At the r²SCAN+rVV10 level, Ti2AlN(0001) grown on ZnSiO3(100) shows a potential step due to the interface dipole of 2.43 eV.
According to r²SCAN+rVV10, Pd3S(001) grown on La2Hf2O7(110) has a potential step due to the interface dipole of 1.52 eV.
At the r²SCAN+rVV10 level, rhombohedral BaTiO3(11-20) grown on RbNdO2(10-14) shows a potential step due to the interface dipole of 1.47 eV.
At the r²SCAN+rVV10 level, TaP(001) grown on CdZnTe2(100) [zincblende (110)] shows a potential step due to the interface dipole of 0.20 eV.